Simulation summary

amorphous oxide with a metal composition of In:Ga:Zn = 2:3:1, O atom (neighbours Ga at 1.89 Å (which has 4 O), Ga at 1.97 Å (4 O), In at 2.20 Å (5 O); 1.97 Å from the defect) at an O vacancy (charge +2; the missing O was bonded to 1 In and 2 Ga; nearest metals Ga at 2.0 Å, In at 2.0 Å, Ga at 3.0 Å, Ga at 3.1 Å and Ga at 3.5 Å), 1 eV broadening applied, energy calibrant: measured ZnO peak by r²SCAN with half a core hole (remark: not checked against measurements; a learned potential made the glass) → peak cross-section of the O K-edge absorption (1st of 4 peaks) 1.14 Mb, peak cross-section of the O K-edge absorption (2nd of 4 peaks) 0.90 Mb, peak cross-section of the O K-edge absorption (3rd of 4 peaks) 0.70 Mb, peak cross-section of the O K-edge absorption (4th of 4 peaks) 0.55 Mb
amorphous oxide with a metal composition of In:Ga:Zn = 3:1:1, O atom (of a hydroxyl; neighbours In at 2.17 Å (which has 5 O), In at 2.37 Å (6 O), In at 2.55 Å (6 O); H at 0.993 Å; 0.99 Å from the defect) at interstitial H (charge +1; as a hydroxyl; nearest metals In at 2.4 Å, Zn at 2.6 Å, In at 2.6 Å, In at 2.9 Å and Ga at 3.0 Å), 1 eV broadening applied, energy calibrant: measured ZnO peak by r²SCAN with a full core hole (remark: not checked against measurements; a learned potential made the glass) → peak cross-section of the O K-edge absorption (1st of 2 peaks) 1.29 Mb, peak cross-section of the O K-edge absorption (2nd of 2 peaks) 0.40 Mb